Computed values

mBEEF predicts that Sn3Al4La2Si [Amm2] has a volume of 23.3 Å^3/atom.

DFT (r2SCAN) gives La3SO3 [R-3] a volume of 21.0 Å^3/atom.

PET-OMat-S (machine-learned potential) gives CoAgAl2 [Fm-3m] a volume of 14.0 Å^3/atom.

DFT (r2SCAN) gives Hf4O3N2 [C2/m] a volume of 12.1 Å^3/atom.

MACE-MPA-0 (machine-learned potential) gives InAlHf6P2 [Amm2] a volume of 20.1 Å^3/atom.

PET-MAD-S 1.6 (machine-learned potential) gives Au4LaLi3 [C2/m] a volume of 18.7 Å^3/atom.

DFT (PBEsol) predicts that CuV9 [Cmmm] has a volume of 12.8 Å^3/atom.

PET-OMat-S (machine-learned potential) gives Ni2Se3 [R-3c] a volume of 17.4 Å^3/atom.

DFT (PBEsol) gives Zn4AsP7 [P1] a volume of 19.8 Å^3/atom.

DFT (r2SCAN) predicts that Sn3PbSSe2Te [I4/mmm] has a volume of 28.6 Å^3/atom.

DFT (r2SCAN) gives SrCa5Mg4 [P4/mmm] a volume of 35.0 Å^3/atom.

DFT (PBEsol) predicts that GaPTe2Se2 [P1] has a volume of 28.2 Å^3/atom.

PET-OMAD-S (machine-learned potential) predicts that SnIn4 [P4/nbm] has a volume of 27.1 Å^3/atom.

DFT (r2SCAN) gives Sn2AsTe [R-3m] a volume of 27.6 Å^3/atom.

B3PW91 predicts that RuFeK2S6 [R3m] has a volume of 22.7 Å^3/atom.

DFT (PBEsol) gives Pt4NiRu [Amm2] a volume of 14.1 Å^3/atom.